Computed values

Hf(CH$_3$NCH$_2$)(N(CH$_3$)$_2$)/HfN(100) (Hf/N termination)
functional: rev-vdW-DF2
remark: the program warned about an electronic state
longest carbon-nitrogen bond length in the adsorbate: 1.47 angstrom

Al(N(CH$_3$)$_2$)(CH$_3$)$_2$ adsorbed at the (110) face of Al$_3$Ta with Al termination
functional: rev-vdW-DF2
remark: some starts fell apart, so it may be short-lived
longest carbon-nitrogen bond length in the adsorbate: 1.48 angstrom

Ni(dmap)2 adsorbed on Ni-terminated δ-Ni2Si(100) (axes b < a < c), dmap: 1-dimethylamino-2-propoxide
functional: rev-vdW-DF2
longest carbon-nitrogen bond length in the adsorbate: 1.49 angstrom

Al(dmap) adsorbed on Al/Ni-terminated NiAl(110), dmap: 1-dimethylamino-2-propoxide
functional: rev-vdW-DF2
longest carbon-nitrogen bond length in the adsorbate: 1.49 angstrom

Al(Me-amd)Cl$_2$ on the Al/Co-terminated CoAl(110) surface, Me-amd: N,N'-dimethylacetamidinate
functional: rev-vdW-DF2
longest carbon-nitrogen bond length in the adsorbate: 1.48 angstrom
internal C-C bond length of the adsorbate: 1.50 angstrom
longest aluminum-chlorine bond length in the adsorbate: 2.33 angstrom

Co(CH$_3$CH(CH$_3$)NCHCNCH(CH$_3$)CH$_3$)(ads) on CoSi(100) terminated by a mixed Co/Si layer
functional: rev-vdW-DF2
longest carbon-nitrogen bond length in the adsorbate: 1.50 angstrom
intra-adsorbate Co–C bond length: 1.99 angstrom